Relaxed structures from a DFT study of the reaction Zn-O + H2 → Zn-H + H-O of one molecule with one Zn-O bond in amorphous InGaZnO4

They can include metastable forms, forms that only their symmetry keeps from distorting, and reference structures, such as a clean host or a free molecule. Many lattices were held, and may come from another functional. Learned potentials proposed many of the starting structures, and made any amorphous part.

A cell of the film with the gas or its products, at a minimum along the reaction's path (15 Ga, 2 H, 15 In, 60 O and 15 Zn atoms), relaxed in r2SCAN+rVV10:
107
Lattice="11.1948 -0.2622 -0.1347 -0.2633 10.8024 -0.077 -0.1299 -0.0784 10.6733" pbc="T T T"
O 1.096 3.982 0.008
O 5.041 0.626 0.116
O -0.154 10.011 0.144
O 10.163 1.848 0.226
O 7.814 10.208 0.233
O 9.449 7.604 0.323
O 7.13 2.781 0.385
O 3.854 3.091 0.361
O 3.711 6.39 0.649
Ga 0.083 7.437 0.665
Ga 3.157 8.168 0.742
Zn 8.357 1.278 0.786
Zn 6.306 9.057 0.779
Ga 9.4 9.395 0.76
Zn 2.674 4.735 0.906
Ga 5.502 6.126 0.888
Zn 8.249 6.249 0.884
Zn 0.404 1.011 1.045
In 10.488 3.914 1.094
In 3.425 1.112 1.409
O 1.557 8.084 1.612
O 4.605 8.889 1.619
O 6.741 7.316 1.781
O 5.598 4.643 1.9
O 8.568 4.726 2.002
O -0.159 6.134 2
Ga 7.159 3.501 2.155
O 9.534 9.931 2.526
O 8.412 1.883 2.645
O 2.946 10.474 2.812
O 0.863 1.188 2.913
O 2.448 4.748 2.858
O 10.936 3.287 3.018
Zn 10.176 1.285 3.288
O 3.312 2.336 3.255
In 1.514 6.706 3.313
Ga 4.289 9.153 3.44
O 6.094 2.755 3.515
Ga 1.512 3.087 3.491
In 4.527 4.182 3.643
Zn 9.8 5.362 3.622
Ga 6.909 7.093 3.624
Zn 1.163 10.213 3.551
O 8.739 7.165 3.886
Ga 9.708 8.748 3.921
O 3.2 7.749 4.127
O 0.333 8.581 4.168
O 4.956 10.643 4.414
Ga 3.835 1.017 4.517
O 6.122 5.663 4.481
O 5.792 8.296 4.455
In 7.723 2.175 4.673
O 8.805 4.207 4.92
O 0.39 5.873 4.915
O 9.829 1.563 5.226
O 2.298 0.08 5.365
O 1.236 3.071 5.362
O 3.628 4.831 5.435
O 9.386 9.611 5.514
Zn 10.449 3.374 5.557
In 4.279 6.9 5.778
Zn 0.45 7.633 5.966
In 6.016 9.757 6.044
O 7.572 0.584 6.059
O 4.046 1.998 6.069
In 7.357 5.157 6.107
O 6.625 3.156 6.313
In 1.669 4.869 6.426
Ga 2.523 9.72 6.642
Ga 9.504 0.478 6.746
In 2.046 1.748 6.812
O 9.999 7.005 6.803
O 4.162 8.902 6.848
O 2.244 6.805 6.856
Ga 8.979 8.478 6.921
In 4.65 3.768 7.061
O 7.154 8.255 7.108
O 5.407 5.823 7.227
O 0.96 9.051 7.399
O -0.182 4.316 7.527
Ga 6.941 1.759 7.561
O 0.222 1.283 7.906
O 2.66 3.508 7.949
O 8.75 1.86 7.993
O 7.986 5.503 8.018
O 2.923 0.21 8.123
O 9.169 9.916 8.115
O 6.218 0.128 8.165
In 10.048 5.678 8.394
Zn 6.42 6.914 8.531
Zn 1.828 7.532 8.568
O 5.846 2.953 8.725
In 10.456 2.598 8.946
Zn 7.367 9.765 8.898
H 3.136 5.447 8.955
H 3.712 5.927 8.977
In 4.312 10.009 9.039
In 0.698 10.416 9.032
Zn 7.44 4.159 9.465
O 0.393 6.84 9.636
O 5.827 8.552 9.567
Zn 2.251 2.792 9.694
O 2.692 8.823 9.764
O 9.409 4.287 9.901
O 6.596 5.79 10.22
Ga 5.316 2.321 10.382
O 1.837 1.05 10.54

A cell of the film after the reaction (15 Ga, 2 H, 15 In, 60 O and 15 Zn atoms), relaxed in r2SCAN+rVV10:
107
Lattice="11.1948 -0.2622 -0.1347 -0.2633 10.8024 -0.077 -0.1299 -0.0784 10.6733" pbc="T T T"
O 5.195 0.406 0.127
O -0.098 10.11 0.1
O 10.139 1.854 0.222
O 9.556 7.594 0.154
O 7.924 10.267 0.189
O 7.139 2.814 0.414
O 3.759 6.761 0.384
O 4.127 2.878 0.535
Ga 0.085 7.237 0.65
Ga 9.485 9.369 0.696
Zn 6.251 9.498 0.74
Zn 8.297 6.303 0.785
Ga 5.541 6.697 0.843
Zn 8.364 1.312 0.879
Zn 3.396 4.87 0.929
Ga 3.071 8.475 0.882
Zn 0.433 1.071 1.01
In 10.265 3.822 1.163
In 3.474 1.058 1.406
O 1.482 7.914 1.61
O 4.815 8.676 1.662
O 5.356 5.045 1.825
O 7.02 7.481 1.783
O 10.937 5.768 1.906
Ga 6.86 3.85 1.957
O 8.445 4.784 2.002
O 2.863 10.066 2.313
O 9.683 9.816 2.481
O 8.539 1.677 2.718
O 2.527 4.699 2.725
O 0.964 1.148 2.875
O 10.984 3.231 3.012
Zn 10.267 1.113 3.337
O 3.369 2.253 3.289
In 1.529 6.61 3.303
O 6.115 2.926 3.358
Ga 1.56 3.034 3.449
Ga 4.323 9.076 3.422
Zn 1.249 10.141 3.458
Zn 9.789 5.419 3.636
Ga 6.975 7.148 3.598
In 4.524 4.267 3.678
Ga 9.79 8.709 3.932
O 8.782 7.154 4.026
O 3.22 7.7 4.116
O 0.414 8.553 4.215
O 5.155 -0.153 4.334
O 6.163 5.701 4.431
In 7.776 2.287 4.539
O 5.818 8.315 4.455
Ga 3.932 1.124 4.652
O 8.851 4.23 4.901
O 0.453 5.864 4.954
O 9.907 1.563 5.225
O 2.392 0.084 5.255
O 1.329 3.08 5.333
O 3.631 4.854 5.448
Zn 10.523 3.374 5.474
O 9.386 9.621 5.479
In 4.272 6.922 5.824
O 7.54 0.66 5.918
Zn 0.508 7.622 6.02
In 6.061 9.794 5.969
In 7.373 5.198 6.058
O 4.129 1.997 6.205
O 6.606 3.212 6.224
In 1.683 4.871 6.496
Ga 2.511 9.732 6.581
Ga 9.539 0.487 6.71
In 2.046 1.778 6.84
O 4.181 8.951 6.793
O 10.042 7.041 6.85
Ga 8.973 8.486 6.89
O 2.323 6.777 6.993
In 4.661 3.831 7.121
O 7.145 8.255 7.053
O 5.401 5.85 7.245
Ga 6.941 1.781 7.434
O 10.988 4.044 7.359
O 1.017 9.035 7.418
O 0.231 1.266 7.889
O 8.736 1.852 7.92
O 2.672 3.519 7.944
O 7.956 5.529 7.978
O 6.234 0.145 8.092
O 2.964 0.229 8.059
O 9.143 9.936 8.06
In 10.007 5.655 8.369
Zn 6.429 6.955 8.523
O 5.897 2.913 8.71
Zn 1.893 7.52 8.704
In 10.402 2.578 8.916
Zn 7.388 9.813 8.871
In 4.328 9.936 8.922
In 0.832 10.479 9.052
Zn 7.354 4.231 9.437
O 5.862 8.594 9.581
O 0.496 6.548 9.662
O 2.588 9.016 9.826
Zn 2.429 3.06 9.856
O 9.298 4.324 9.918
H 2.967 4.724 9.986
H 0.781 4.809 10.115
O 6.586 5.886 10.244
Ga 5.45 2.101 10.319
O 0.664 3.878 10.429
O 1.887 1.245 10.525

A cell of the film after the reaction (15 Ga, 2 H, 15 In, 60 O and 15 Zn atoms), relaxed in r2SCAN+rVV10:
107
Lattice="11.1948 -0.2622 -0.1347 -0.2633 10.8024 -0.077 -0.1299 -0.0784 10.6733" pbc="T T T"
O 5.139 0.532 0.036
O -0.082 9.979 0.045
O 7.991 10.384 -0.043
O 3.634 6.284 0.062
O 10.238 1.856 0.154
O 9.472 7.619 0.237
O 3.93 3 0.332
O 7.126 2.851 0.365
Ga 0.066 7.386 0.619
Ga 3.092 8.047 0.563
Ga 9.428 9.433 0.608
Zn 6.102 9.812 0.645
Zn 8.422 1.365 0.751
Zn 2.718 4.739 0.756
Zn 8.293 6.248 0.784
Ga 5.378 6.422 0.831
Zn 0.468 0.982 0.915
In 10.525 3.872 1.054
In 3.442 1.069 1.327
O 1.568 7.952 1.537
O 4.657 8.137 1.548
O 5.566 4.922 1.886
O 7.012 7.329 1.919
H 6.934 8.322 1.881
O 8.585 4.757 1.961
O -0.168 6.093 1.979
Ga 7.08 3.693 2.056
H 6.513 9.854 2.177
O 9.608 9.896 2.403
O 3.071 10.137 2.359
O 8.528 1.871 2.591
O 2.511 4.688 2.736
O 1.005 1.116 2.776
O 11.019 3.216 2.961
Zn 10.267 1.176 3.194
O 3.404 2.237 3.209
In 1.568 6.647 3.262
Ga 4.378 8.991 3.266
O 6.133 2.819 3.386
Ga 1.59 3.005 3.406
Zn 1.37 10.109 3.358
In 4.544 4.212 3.572
Zn 9.852 5.353 3.58
Ga 7.054 7.008 3.758
Ga 9.803 8.744 3.82
O 8.875 7.133 3.975
O 3.223 7.717 4.121
O 0.421 8.567 4.085
O 4.945 10.54 4.255
O 5.834 8.209 4.442
Ga 4.002 1.054 4.535
In 7.81 2.215 4.537
O 6.251 5.572 4.517
O 8.898 4.185 4.889
O 0.478 5.844 4.887
O 9.935 1.517 5.125
O 2.429 0.071 5.177
O 1.347 3.047 5.288
O 3.691 4.814 5.38
O 9.385 9.58 5.403
Zn 10.552 3.321 5.458
In 4.32 6.884 5.778
O 7.608 0.603 5.91
Zn 0.461 7.59 5.898
In 6.068 9.763 5.921
O 4.167 1.974 6.089
In 7.474 5.111 6.138
O 6.677 3.152 6.226
In 1.731 4.837 6.411
Ga 2.543 9.675 6.463
Ga 9.564 0.456 6.631
In 2.12 1.732 6.745
O 10.008 6.955 6.744
Ga 9.022 8.454 6.831
O 4.207 8.911 6.765
O 2.359 6.732 6.884
In 4.72 3.801 7.037
O 7.185 8.307 7.12
O 5.438 5.839 7.245
O 1.006 8.997 7.248
Ga 7.002 1.753 7.448
O -0.144 4.295 7.462
O 0.302 1.285 7.827
O 8.813 1.831 7.874
O 2.74 3.503 7.9
O 6.248 0.132 8.025
O 2.936 0.159 7.968
O 8.002 5.543 8.047
O 9.284 9.905 7.987
In 10.086 5.65 8.357
Zn 6.405 6.982 8.55
Zn 1.879 7.48 8.536
O 5.927 2.937 8.669
Zn 7.429 9.794 8.765
In 4.316 9.963 8.836
In 10.494 2.579 8.874
In 0.73 10.369 8.912
Zn 7.413 4.237 9.477
Zn 2.298 2.782 9.629
O 0.411 6.831 9.584
O 5.827 8.679 9.621
O 2.655 8.883 9.677
O 9.418 4.273 9.869
Ga 5.375 2.268 10.301
O 6.576 5.919 10.257
O 1.909 1.023 10.411
O 0.988 3.866 10.603

A cell of the film with the gas or its products, at a minimum along the reaction's path (15 Ga, 2 H, 15 In, 60 O and 15 Zn atoms), relaxed in r2SCAN+rVV10:
107
Lattice="10.9419 -0.1545 -0.3054 -0.1543 10.8275 0.1585 -0.3011 0.157 10.7519" pbc="T T T"
Zn 6.931 0.707 -0.056
In 5.343 5.384 -0.012
O 7.427 9.692 0.104
O 8.56 1.738 0.386
O 1.713 9.158 0.458
O 0.219 3.378 0.6
Zn 5.604 8.546 0.61
O 8.691 7.086 0.845
O 1.639 5.954 0.923
In 10.37 1.007 1.007
Ga 2.849 10.67 1.01
O 4.309 6.967 1.06
O 2.86 1.858 1.252
Ga 4.545 2.751 1.349
O 10.044 9.823 1.332
O 4.537 10.088 1.323
O 6.076 1.764 1.355
Ga 8.447 8.852 1.57
O 8.919 4.215 1.679
O 4.804 4.475 2.082
Zn 7.711 2.575 2.265
Ga 8.884 6.052 2.439
O 6.737 8.866 2.434
In 3.114 5.961 2.528
In 0.525 8.728 2.545
In 0.175 4.191 2.55
O 1.953 10.462 2.737
In 5.815 -0.025 2.754
O 0.091 2.051 3.136
O 9.506 8.044 3.084
O 7.718 0.722 3.239
O 7.211 6.14 3.239
In 2.306 1.648 3.255
O 10.493 5.664 3.335
O 2.114 7.642 3.273
O 2.172 4.131 3.354
O 4.406 1.451 3.531
Ga 5.821 4.904 3.623
O 6.852 3.391 3.846
Ga 6.353 7.766 3.857
O 4.834 6.581 3.975
H 8.704 3.663 4.108
H 9.439 3.818 4.053
Zn 2.985 9.191 4.054
O 4.909 9.329 4.447
Ga 8.115 0.434 5.024
In 10.686 1.714 4.984
In 5.553 2.296 5.03
Zn 9.51 8.574 4.973
O 4.593 4.199 5.11
O 9.62 10.494 5.218
O 1.959 1.865 5.261
Zn 10.309 5.577 5.274
O 7.482 8.044 5.346
O 1.613 9.503 5.425
In 2.432 3.984 5.499
O 6.372 0.434 5.743
O 8.749 2.09 5.66
Zn 4.14 6.658 5.74
O 0.28 3.999 5.94
O 8.472 5.2 6.153
O 10.483 7.31 6.199
O 2.395 5.954 6.327
Ga 4.986 9.736 6.3
Ga 7.463 6.692 6.599
In 1.912 0.233 6.652
Ga 8.23 3.485 6.739
O 3.802 8.228 6.842
In 1.609 7.936 6.874
O 3.995 0.206 6.999
O 6.445 3 6.989
Zn 5.148 4.438 7.131
O 5.705 6.264 7.066
O 0.377 1.504 7.369
O 3.465 3.524 7.482
Zn 6.585 1.132 7.653
Zn 0.181 3.47 7.783
O 6.01 9.146 7.757
O 8.233 0.295 7.917
Zn 2.563 5.207 8.219
Zn 10.151 7.226 8.237
O 8.14 7.255 8.225
Zn 9.819 1.131 8.288
O 9.264 3.117 8.266
O 1.485 9.607 8.316
Ga 4.96 7.68 8.418
O 1.092 6.778 8.932
In 7.784 9.294 8.924
Zn 4.029 2.475 9.002
Ga 3.87 10.597 8.99
O 3.82 6.3 9.126
O 5.415 1.049 9.163
O 1.305 4.039 9.201
O 9.852 8.935 9.166
O 4.001 8.926 9.635
O 9.629 5.612 9.663
O 2.779 0.818 9.757
Ga 0.413 10.037 9.782
O 6.929 4.838 10.002
Ga 7.839 6.483 9.969
O 6.132 7.383 9.991
O 0.09 0.973 10.168
In 8.712 3.751 10.309
Ga 0.448 5.317 10.29
Zn 1.493 2.456 10.354
O 4.056 3.703 10.429
In 2.463 7.608 10.399

A cell of the film with the gas or its products, at a minimum along the reaction's path (15 Ga, 2 H, 15 In, 60 O and 15 Zn atoms), relaxed in r2SCAN+rVV10:
107
Lattice="10.9419 -0.1545 -0.3054 -0.1543 10.8275 0.1585 -0.3011 0.157 10.7519" pbc="T T T"
Zn 7.045 0.726 -0.182
In 5.359 5.393 -0.031
O 7.378 9.651 0.154
O 1.683 9.155 0.435
O 8.579 1.778 0.485
O 0.244 3.424 0.6
Zn 5.6 8.55 0.613
O 8.698 7.085 0.85
O 1.657 5.986 0.91
In 10.382 0.971 1.027
Ga 2.816 10.672 1.014
O 4.329 6.956 1.052
O 6.055 1.702 1.307
O 2.889 1.878 1.258
Ga 4.574 2.753 1.262
O 10.023 9.787 1.285
O 4.449 9.998 1.393
Ga 8.426 8.838 1.592
O 8.93 4.239 1.68
O 4.818 4.452 2.056
Zn 7.693 2.554 2.229
Ga 8.884 6.049 2.449
In 3.122 5.964 2.516
In 0.518 8.715 2.515
O 6.73 8.846 2.463
In 0.161 4.19 2.563
O 1.885 10.495 2.717
In 5.654 10.781 2.87
O 0.088 2.052 3.141
O 9.51 8.042 3.088
O 7.723 0.694 3.191
O 2.127 7.662 3.242
In 2.325 1.671 3.253
O 2.17 4.137 3.349
O 7.211 6.12 3.26
O 10.491 5.659 3.36
O 4.39 1.326 3.619
Ga 5.822 4.876 3.61
O 6.841 3.343 3.819
Ga 6.343 7.748 3.877
O 4.825 6.554 3.967
Zn 2.996 9.22 4.014
H 8.681 3.623 4.104
H 9.421 3.773 4.082
O 4.924 9.3 4.459
Ga 8.119 0.431 4.952
In 10.681 1.723 4.989
In 5.541 2.268 5.034
Zn 9.516 8.561 4.973
O 4.595 4.176 5.087
O 9.614 10.486 5.236
O 1.945 1.88 5.259
Zn 10.311 5.575 5.294
O 7.495 8.034 5.35
O 1.635 9.5 5.413
In 2.428 4.001 5.492
O 8.748 2.036 5.733
Zn 4.147 6.679 5.734
O 6.427 0.415 5.771
O 0.277 3.991 5.949
O 8.471 5.196 6.159
O 10.5 7.316 6.196
O 2.404 5.967 6.317
Ga 5.003 9.729 6.296
In 1.93 0.241 6.615
Ga 7.479 6.698 6.617
Ga 8.223 3.485 6.755
In 1.627 7.948 6.877
O 3.824 8.234 6.856
O 4.016 0.215 6.98
O 6.433 3.003 6.972
Zn 5.142 4.446 7.099
O 5.716 6.267 7.06
O 0.356 1.473 7.378
O 3.454 3.536 7.455
Zn 6.531 1.129 7.639
O 6.056 9.148 7.743
Zn 0.189 3.46 7.795
Zn 9.784 1.114 8.247
Zn 2.569 5.224 8.215
O 8.162 7.273 8.241
Zn 10.165 7.266 8.232
O 9.282 3.144 8.265
O 1.574 9.641 8.316
Ga 4.981 7.688 8.416
O 8.066 0.522 8.534
O 1.098 6.813 8.922
Zn 4.025 2.478 8.96
O 9.871 9.078 8.971
In 7.775 9.309 8.971
Ga 3.814 10.594 8.981
O 3.826 6.316 9.117
O 5.352 1.048 9.165
O 1.318 4.058 9.196
O 4.029 8.934 9.638
O 9.645 5.634 9.664
Ga 0.451 10.101 9.746
O 2.736 0.808 9.775
O 6.95 4.825 10.006
Ga 7.855 6.472 9.974
O 6.149 7.372 9.976
O 0.089 1.009 10.187
In 8.745 3.751 10.314
Ga 0.46 5.33 10.296
Zn 1.486 2.478 10.37
O 4.061 3.724 10.371
In 2.478 7.625 10.397

A cell of the film after the reaction (15 Ga, 2 H, 15 In, 60 O and 15 Zn atoms), relaxed in r2SCAN+rVV10:
107
Lattice="10.9419 -0.1545 -0.3054 -0.1543 10.8275 0.1585 -0.3011 0.157 10.7519" pbc="T T T"
Zn 6.971 0.799 -0.027
In 5.347 5.407 0.047
O 7.457 9.76 0.086
O 1.689 9.21 0.508
O 0.159 3.408 0.597
Zn 5.595 8.597 0.619
O 8.724 7.143 0.837
In 10.209 1.162 0.972
O 1.601 5.931 0.98
Ga 2.847 10.739 1.028
O 4.283 7.01 1.103
O 2.921 1.908 1.275
O 4.574 10.211 1.274
O 6.332 1.801 1.506
Ga 4.679 2.728 1.508
Ga 8.458 8.887 1.542
O 9.998 9.96 1.458
O 8.906 4.312 1.583
O 4.874 4.521 2.136
H 8.825 1.592 2.19
Zn 7.811 2.911 2.398
O 6.724 8.898 2.396
In 0.246 4.253 2.531
Ga 8.896 6.122 2.45
In 3.126 6.012 2.576
In 0.54 8.851 2.552
In 5.753 -0.027 2.799
O 2.04 10.501 2.789
O 0.214 2.135 3.137
O 9.54 8.041 3.084
H 8.308 0.479 3.155
O 7.214 6.217 3.229
In 2.334 1.702 3.278
O 2.073 7.676 3.296
O 4.49 1.654 3.426
O 2.223 4.216 3.396
O 10.387 5.547 3.408
Ga 5.838 4.991 3.69
O 7.579 0.273 3.768
Ga 6.394 7.837 3.872
O 6.921 3.512 3.952
O 4.857 6.667 4.026
Zn 2.958 9.188 4.129
O 4.871 9.419 4.499
In 10.711 1.775 4.954
Zn 9.579 8.632 4.963
In 5.615 2.361 5.067
O 4.633 4.254 5.165
O 2.018 1.892 5.305
Zn 10.328 5.606 5.325
O 9.716 10.541 5.277
O 7.499 8.148 5.366
O 8.741 2.198 5.464
In 2.469 4.014 5.537
O 1.582 9.522 5.469
Ga 8.198 0.369 5.609
Zn 4.16 6.694 5.793
O 6.265 0.548 5.907
O 0.312 4.03 5.941
O 8.452 5.309 6.066
O 10.493 7.348 6.236
O 2.414 5.985 6.373
Ga 4.932 9.825 6.365
Ga 8.281 3.575 6.595
Ga 7.468 6.776 6.604
In 1.814 0.26 6.704
In 1.616 7.965 6.917
O 3.8 8.266 6.888
O 6.53 3.085 7.025
O 3.895 0.229 7.062
O 5.72 6.326 7.108
Zn 5.204 4.481 7.217
O 0.282 1.523 7.404
O 3.515 3.567 7.542
O 8.282 0.31 7.583
Zn 6.574 1.263 7.775
Zn 0.259 3.465 7.787
O 5.982 9.21 7.81
O 9.317 3.277 8.119
O 8.13 7.347 8.233
Zn 2.583 5.238 8.252
Zn 10.147 7.312 8.267
O 1.453 9.617 8.366
Zn 9.681 1.305 8.49
Ga 4.955 7.713 8.464
In 7.779 9.397 8.898
O 1.087 6.822 8.985
Ga 3.846 10.623 9.029
Zn 3.975 2.501 9.083
O 5.396 1.064 9.222
O 1.337 4.071 9.248
O 3.824 6.319 9.187
O 9.82 9.028 9.21
O 9.623 5.686 9.645
O 3.972 8.95 9.677
O 2.754 0.851 9.778
Ga 0.402 10.115 9.814
O 6.915 4.923 9.954
Ga 7.829 6.561 9.97
O 6.117 7.434 10.04
O 0.108 1.021 10.23
O 8.408 1.758 10.238
In 8.672 3.819 10.189
Ga 0.433 5.369 10.284
Zn 1.475 2.504 10.441
In 2.441 7.645 10.45
O 4.244 3.642 10.546

A cell of the film after the gas was taken out (15 Ga, 15 In, 60 O and 15 Zn atoms), relaxed in r2SCAN+rVV10:
105
Lattice="10.9419 -0.1545 -0.3054 -0.1543 10.8275 0.1585 -0.3011 0.157 10.7519" pbc="T T T"
O 8.694 1.563 -0.143
Zn 6.944 0.698 -0.035
In 5.324 5.378 0.02
O 7.454 9.663 0.073
O 1.731 9.172 0.467
O 0.193 3.389 0.617
Zn 5.611 8.549 0.606
O 1.633 5.972 0.914
O 8.679 7.032 0.86
In 10.319 1.011 0.97
Ga 2.884 10.676 0.999
O 4.294 6.982 1.081
O 2.882 1.842 1.242
O 4.609 10.166 1.279
O 6.225 1.841 1.368
Ga 4.602 2.72 1.43
O 10.042 9.824 1.351
Ga 8.463 8.815 1.555
O 8.857 4.062 1.733
O 4.795 4.48 2.122
O 6.756 8.884 2.429
Zn 7.714 2.635 2.525
In 3.084 5.951 2.527
Ga 8.835 6.009 2.46
In 0.544 8.749 2.542
In 0.129 4.115 2.594
O 2.02 10.443 2.748
In 5.864 -0.001 2.755
O 0.089 1.988 3.117
O 9.531 8.001 3.076
In 2.31 1.64 3.24
O 7.16 6.162 3.207
O 7.755 0.743 3.259
O 2.083 7.618 3.311
O 4.45 1.562 3.424
O 2.14 4.119 3.357
O 10.371 5.527 3.387
Ga 5.785 4.938 3.666
Ga 6.329 7.792 3.852
O 6.836 3.48 4.016
O 4.81 6.608 4
Zn 2.984 9.167 4.081
O 4.912 9.359 4.431
In 10.718 1.668 4.985
Zn 9.505 8.572 4.955
Ga 8.131 0.465 5.082
In 5.488 2.321 5.07
O 4.533 4.227 5.151
O 9.622 10.491 5.199
O 1.991 1.851 5.255
Zn 10.295 5.564 5.312
O 7.461 8.065 5.34
O 8.774 2.209 5.436
O 1.619 9.517 5.444
In 2.404 3.988 5.513
O 6.35 0.464 5.715
Zn 4.127 6.634 5.771
O 0.275 3.981 5.924
O 8.454 5.24 6.113
O 10.475 7.316 6.2
Ga 4.994 9.741 6.297
O 2.374 5.955 6.355
Ga 8.223 3.502 6.617
Ga 7.455 6.715 6.598
In 1.916 0.238 6.689
O 3.813 8.232 6.842
In 1.602 7.938 6.876
O 4.004 0.21 6.995
O 6.458 3.001 6.986
O 5.706 6.265 7.088
Zn 5.151 4.435 7.177
O 0.348 1.485 7.378
O 3.471 3.517 7.521
O 8.307 0.268 7.643
Zn 6.634 1.144 7.664
Zn 0.164 3.454 7.776
O 6.004 9.166 7.774
O 9.237 3.148 8.169
Zn 2.545 5.195 8.241
Zn 10.149 7.234 8.247
O 8.14 7.277 8.226
O 1.487 9.588 8.323
Zn 9.756 1.187 8.393
Ga 4.958 7.678 8.431
O 1.066 6.772 8.941
In 7.819 9.352 8.868
Zn 4.042 2.472 9.045
Ga 3.918 10.597 8.985
O 3.806 6.293 9.141
O 5.455 1.047 9.154
O 1.28 4.032 9.211
O 9.858 8.945 9.193
O 3.998 8.924 9.642
O 2.813 0.815 9.736
O 9.596 5.587 9.684
Ga 0.429 10.048 9.781
O 6.907 4.844 10.01
Ga 7.816 6.488 9.959
O 6.11 7.366 10.003
O 0.128 0.975 10.167
In 8.656 3.73 10.284
Ga 0.418 5.3 10.316
Zn 1.514 2.463 10.367
In 2.451 7.604 10.395
O 4.08 3.673 10.493

A cell of the film with the gas or its products, at a minimum along the reaction's path (15 Ga, 2 H, 15 In, 60 O and 15 Zn atoms), relaxed in r2SCAN+rVV10:
107
Lattice="10.9419 -0.1545 -0.3054 -0.1543 10.8275 0.1585 -0.3011 0.157 10.7519" pbc="T T T"
Zn 6.97 0.859 -0.044
O 7.428 9.805 0.081
In 5.365 5.479 0.151
O 1.737 9.296 0.532
O 0.34 3.555 0.591
Zn 5.612 8.648 0.667
Ga 3.076 -0.024 0.871
In 10.174 1.281 1.006
O 1.663 6.09 0.974
O 8.764 7.273 1.02
O 4.317 7.09 1.192
O 2.946 1.934 1.274
O 4.625 10.255 1.316
O 6.279 1.87 1.425
Ga 4.674 2.801 1.494
O 9.969 10.087 1.512
O 9.133 3.146 1.619
Ga 8.417 9.089 1.551
O 4.847 4.569 2.184
In 0.587 8.944 2.416
O 6.763 8.972 2.481
In 0.155 4.159 2.603
In 3.081 6.07 2.62
Zn 7.721 2.558 2.722
In 5.824 0.065 2.82
Ga 8.909 6.578 2.776
O 2.087 10.525 2.817
O 0.263 2.058 3.156
In 2.37 1.721 3.288
O 7.177 6.343 3.33
O 9.743 8.189 3.272
O 7.691 0.702 3.432
O 4.502 1.729 3.441
O 2.146 4.273 3.43
O 10.117 5.39 3.414
O 1.985 7.712 3.353
Ga 5.825 5.044 3.724
Ga 6.222 7.935 3.93
O 6.892 3.598 4.081
O 4.767 6.674 4.056
Zn 2.893 9.209 4.184
O 4.81 9.463 4.459
Zn 10.375 8.868 5.006
In 5.55 2.395 5.127
O 9.754 10.686 5.089
Ga 8.194 0.48 5.241
O 4.605 4.312 5.223
O 2.072 1.918 5.329
In -0.17 1.976 5.287
O 8.799 2.292 5.438
Zn 10.33 5.64 5.354
In 2.473 4.052 5.568
O 7.061 8.256 5.551
O 1.478 9.511 5.576
O 6.346 0.531 5.793
O 0.329 4.077 5.939
Zn 4.222 6.646 5.883
O 8.448 5.402 6.111
O 10.612 7.327 6.281
Ga 5.09 9.76 6.341
O 2.466 5.983 6.474
Ga 8.267 3.637 6.561
Ga 7.443 6.853 6.667
In 1.916 0.323 6.777
O 3.881 8.27 6.912
H 9.904 9.94 6.885
O 3.992 0.195 7.011
O 6.544 3.078 7.034
In 1.72 7.938 7.09
Zn 5.217 4.464 7.265
O 5.742 6.299 7.264
H 10.147 9.383 7.327
O 0.337 1.569 7.422
O 8.371 0.306 7.491
O 3.544 3.534 7.568
Zn 6.693 1.214 7.707
Zn 0.245 3.528 7.798
O 5.975 9.318 7.963
O 9.302 3.342 8.112
Zn 2.689 5.207 8.334
O 8.168 7.378 8.311
Zn 10.162 7.302 8.352
O 1.488 9.67 8.422
Zn 9.698 1.339 8.461
Ga 5.003 7.745 8.548
In 7.869 9.47 8.9
O 1.088 6.885 9.037
Ga 3.977 10.644 9
Zn 4.039 2.516 9.131
O 5.478 1.127 9.152
O 1.35 4.13 9.222
O 3.833 6.381 9.27
O 9.857 8.98 9.461
O 3.992 8.989 9.721
O 2.859 0.883 9.76
O 9.622 5.697 9.82
Ga 0.414 10.172 9.853
O 8.446 1.683 10.148
Ga 7.898 6.631 10.135
O 6.161 7.452 10.123
In 8.684 3.767 10.214
O 0.146 1.087 10.255
Zn 1.522 2.555 10.425
O 7.023 4.987 10.356
Ga 0.478 5.386 10.363
O 4.2 3.749 10.544
In 2.473 7.696 10.501
